Computed values

HSE06 on r2SCAN geometries run on InGaZnO4 with an amorphous structure, Ga atom (bonded to 4 O; 2.50 Å from the defect) at an O vacancy (charge +2; the missing O was bonded to 1 Ga and 2 Zn; nearest metals Zn at 2.2 Å, Ga at 2.5 Å, Zn at 2.8 Å, Ga at 3.1 Å and Ga at 3.5 Å) (remark: such values missed their lab check; a learned potential made the glass) finished: ⁷¹Ga quadrupole coupling C_Q (eQV_zz/h) = 23.5 MHz